When the point defect Pt_Mg in MgPd2PtO6 in Cmmm, No. 65 (in equilibrium with the phases into which the crystal would decompose) is calculated with r²SCAN with HSE06 band edges, the formation energy at the VBM for charge state +1 is 1.22 eV and the formation energy at the VBM for charge state 0 is 1.69 eV.